First-principles data

diffusion of the interstitial H along the Σ9 (221)[1-10] symmetric tilt grain boundary in CsCl-type RuAl / DFT (PBEsol) (remark: not checked against measurements) / E_seg relative to the same defect in bulk RuAl (negative = bound) -0.44 eV
diffusion of the interstitial B along the coincidence interface of RuAl(110) with Ti-terminated TiN(111), near-coincidence 13:21 cell, rotated through 11.3°, TiN layer under 1.7% and -1.2% in-plane strain / DFT (PBEsol) (remark: the same calculation in r2SCAN missed its lab check; an idealized interface) / E_seg relative to the same defect in bulk RuAl (negative = bound) -1.07 eV